Calculations on the (0001) face of GeS2 (space group P63mc, No. 186) with band alignment in G0W0 (on r²SCAN's bands) yield an ionization energy (G0W0) of 7.24 eV and an EA (G0W0, most stable surface) of 5.89 eV.
Calculations on CaCrO3 (space group Pnma) with r²SCAN+U+rVV10 yield a ΔHf of -2.66 eV/atom.
Calculations on the (101) surface of La2SnTe (space group I41/amd) with r²SCAN+rVV10 yield a surface energy σ of 0.85 J/m2.
With r²SCANh, we obtain for ZrOSe (space group P213, No. 198) a volume of 16.6 A^3/atom.
With r²SCAN, we obtain for CuPdTi4 (space group Cmmm, No. 65) a compression modulus of 142 GPa.
With HSE06, we obtain for GdOHS (space group Pnma, No. 62) a computed smallest direct gap of 3.40 eV and a computed electronic band gap Eg with SOC included of 3.38 eV.
Calculations on TiLaO2N (space group I212121, No. 24) with HSE06 yield a ΔHf of -2.84 eV/atom.
Calculations on Tl5Ho3 (space group Cmcm, No. 63) with r²SCAN yield a theoretical density of 12.05 g/cm³, a formation energy with respect to competing phases of -10 meV atom⁻¹ and a density of states at the Fermi energy of 0.48 per eV per atom.
With r²SCAN, we obtain for FeBi3O6 (space group Cmc21, No. 36) a total magnetic moment per atom of 0.00 Bohr magnetons per atom.
Calculations on Ir2AsO6 (space group C2/m, No. 12) with r²SCAN+rVV10 (remark: the magnetic order is undecided) yield a maximum local moment m_max of 0.20 μ_B, a magnetization of 0.10 T, an absolute value of the spin polarization at EF of 68 % and an energy change from FM to the most stable non-FM ordering of 0.0 meV per magnetic atom.
With DD-RSH-CAM with spin-orbit coupling, we obtain for Ba2TeBr2 (space group P-3m1, No. 164) a computed energy by which the lowest direct gap exceeds the band gap with the DD-RSH-CAM functional of 0.28 eV.
With r²SCAN, we obtain for NaLiZnO2 (space group C2/m) a modulus of elasticity in shear of 34 GPa and a Young's modulus of 85 GPa.
Calculations on AgGdTe2 (space group P-421m, No. 113) with r²SCAN+rVV10 yield an elongation of the Wulff polyhedron of 1, a flatness of the Wulff construction of 1.16, an area fraction of the dominant facet family in the Wulff shape of 26 %, an average surface energy γ_avg of the Wulff particle of 0.61 J/m2, a formation energy of a 5 nm nanoparticle of -0.916 eV/atom and an ECS sphericity of 0.95.
With r²SCAN, we obtain for CaFePH (space group P4/nmm) a theoretical density of 3.61 g/cm³, a formation energy with respect to competing phases of -26 meV atom⁻¹ and a cohesive energy Ec of 3.91 eV/atom.
With r²SCAN, we obtain for ZnPd23Sb12Te12 (space group R3, No. 146) a compression modulus of 105 GPa.
Calculations on Ti2Cu3 (space group P4/nmm) with r²SCAN yield a total magnetic moment per atom of 0.00 Bohr magnetons per atom.